First-principles data

We ran transition-state theory on r2SCAN+rVV10 on the reaction [C4H10O2Si]H* + Hf(NMe2)4 → [C4H10O2Si]Hf(NMe2)3* + HNMe2 (Hf(NMe2)4 = tetrakis(dimethylamido)hafnium) at a full inhibitor layer of butyltrihydroxysilane (bound by Si(nBu)(OH)3 + H* → SiC4H11O2* + H2O; 2.8 per nm²) on amorphous SiO2 with 4.1 OH per nm² (1.45 nm² cell, gas at 10 Pa) (remark: not checked against measurements; an upper limit; one patch of a glass that a learned potential made; the slab has a lower form; with estimated vibrations) and found that its E<sub>A</sub> (Arrhenius) for volatile product desorption at 250 °C is 0.61 eV, its log10 of the attempt frequency for desorption of the volatile product in s⁻¹ at 250 °C is 16.8, its 250 °C desorption rate constant of the gaseous product, as log10(k/s⁻¹) is 11.0 and its log10 of the reaction probability per impingement at T = 250 °C is 0.0.
When the reaction O-H* + HfCl4 → O-HfCl3* + HCl on amorphous Al<sub>2</sub>O<sub>3</sub> with 7.2 OH/nm² (1.11 nm² cell, gas at 10 Pa) is calculated with transition-state theory on HSE06-D3(BJ)//r2SCAN+rVV10 (remark: not checked against measurements; one patch of a glass that a learned potential made; other bonds change too; the slab has a lower form), the E<sub>A</sub> (Arrhenius) for volatile product desorption at 250 °C is 0.21 eV and the 250 °C desorption rate constant of the gaseous product, as log10(k/s⁻¹) is 12.5.
When the reaction O-H* + RuCp2 → O-Ru(C5H5)* + CpH (RuCp2 = bis(cyclopentadienyl)ruthenium) on β-Si<sub>3</sub>N<sub>4</sub>(0001) with mixed OH/NH termination (6.0 and 6.0 groups per nm², respectively) (1.50 nm² cell, gas at 10 Pa) is calculated with transition-state theory on optB88-vdW//r2SCAN+rVV10 (remark: not checked against measurements; the slab has a lower form), the E<sub>A</sub> (Arrhenius) for volatile product desorption at 250 °C is 1.38 eV and the 250 °C desorption rate constant of the gaseous product, as log10(k/s⁻¹) is 5.7.
We ran transition-state theory on ωB97M-V//r2SCAN+rVV10 on the reaction [C2H5O]* + MoO2Cl2 → Cl* + [C2H5O]MoO2Cl at a full inhibitor layer of ethanol (bound by EtOH + OH* → C2H5O* + H2O; 4.1 per nm²) on amorphous TiO<sub>2</sub> with 4.1 OH/nm² (1.46 nm² cell, gas at 10 Pa) (remark: not checked against measurements; in the adsorbed product the ligand only bridges to the surface; one patch of a glass that a learned potential made; with estimated vibrations) and found that its E<sub>A</sub> (Arrhenius) for volatile product desorption at 400 °C is 0.96 eV and its 400 °C desorption rate constant of the gaseous product, as log10(k/s⁻¹) is 11.9.
When the reaction C7H5O* + H2 → benzaldehyde + H* at a full inhibitor layer of benzaldehyde (bound by benzaldehyde → C7H5O* + ½ H2; 2.0 per nm²) on bare Mo(110) (1.54 nm² cell, gas at 10 Pa) is calculated with transition-state theory on optB88-vdW//r2SCAN+rVV10 (remark: r2SCAN+rVV10 missed its lab check on layers' densities and losses), the E<sub>A</sub> (Arrhenius) for volatile product desorption at 250 °C is 3.41 eV and the 250 °C desorption rate constant of the gaseous product, as log10(k/s⁻¹) is -13.2.
We ran transition-state theory on r2SCAN+rVV10 on the reaction O-H* + HfCl4 → O-HfCl3* + HCl at a full inhibitor layer of acetylacetone (enol) (bound by Hacac + OH* → C5H7O2* + H2O; 3.1 per nm²), less one molecule per cell, on amorphous Ta<sub>2</sub>O<sub>5</sub> with 4.7 OH/nm² (1.27 nm² cell, gas at 10 Pa) (remark: not checked against measurements; one patch of a glass that a learned potential made; the slab has a lower form; with estimated vibrations) and found that its E<sub>A</sub> (Arrhenius) for volatile product desorption at 250 °C is 0.32 eV, its log10 of the attempt frequency for desorption of the volatile product in s⁻¹ at 250 °C is 15.5 and its 250 °C desorption rate constant of the gaseous product, as log10(k/s⁻¹) is 12.3.